First-principles data

MgSb4Se7 (C2/m) by r2SCAN+rVV10 -> elastic constant C44 9.6 GPa, elastic constant C55 14.6 GPa, elastic constant C66 38.2 GPa, elastic constant C15 -0.3 GPa, elastic constant C25 0.8 GPa, elastic constant C35 1.1 GPa
Hf1 Ni1 Si2 Zr1 (C2/m, monoclinic) by r2SCAN -> elastic constant C11 263 GPa, elastic constant C12 136 GPa, elastic constant C13 117 GPa, elastic constant C22 260 GPa, elastic constant C23 114 GPa, elastic constant C33 271 GPa
Ca2 Cu3 Ge2 (C2/m, monoclinic) by r2SCAN -> elastic constant C46 -5.4 GPa
O5 Rh1 Sc1 Sr2 (Cmc21, orthorhombic) by r2SCAN -> elastic constant C44 52.9 GPa, elastic constant C55 19.7 GPa, elastic constant C66 52.2 GPa